First-principles data

H/Si(100)-(2×1) with H-Si-Si-H dimers, etch step Br2(g) → Br (on a further Si) + Br (on a further Si), with the surface's Si-Si parted, and Si-H formed (the first reaction of Br2 near the Si-Si back bond of (*Si)SiBr3; once the site has reacted with 2 HBr), 1.18 nm² supercell; transition-state theory on r2SCAN+rVV10 (remark: this method missed its lab check on barriers; another bond may react more easily); log₁₀ of the barrier-crossing rate (s⁻¹ per free site) from the gas phase at 25 °C and 1 Torr: -11.8; log₁₀ of the barrier-crossing rate (s⁻¹ per free site) from the gas phase at 250 °C and 1 Torr: -6.1; log₁₀ of the barrier-crossing rate (s⁻¹ per free site) from the gas phase at 600 °C and 1 Torr: -3.0; log10 of the rate constant in s⁻¹ for passage from the adsorbed state through the TS at 25 °C: -7.2; log10 of the rate constant in s⁻¹ for passage from the adsorbed state through the TS at 250 °C: 0.9; log10 of the rate constant in s⁻¹ for passage from the adsorbed state through the TS at 600 °C: 5.1
4H-SiC, complex formed by a magnesium-for-silicon substitution and a magnesium-for-silicon substitution, hexagonal and quasi-cubic Si sites, net spin 3 μB at charge -1 and 2 μB at charge -2, metastable configuration at charge -2; HISS (remark: the spin is unsure; the pair isn't bound at some charges; such barriers missed their lab check, and real ones can be far lower); Marcus activation energy for electron capture by the defect in charge state -1: 1.69 eV; Marcus barrier for hole capture in charge state -2: 0.39 eV